Computed values

Compound  Symmetry  Case  Functional  Defect formation energy [eV]
ordered CdSe0.8Te0.2  I-4  neutral Se vacancy, 30-atom simulation cell, with respect to the elemental phases  DFT (r2SCAN)  3.07
TiMoAlN  P-3m1  neutral Ti-on-Mo antisite, 32-atom simulation cell, with respect to the elemental phases  SevenNet-l3i5 (machine-learned potential)  -2.14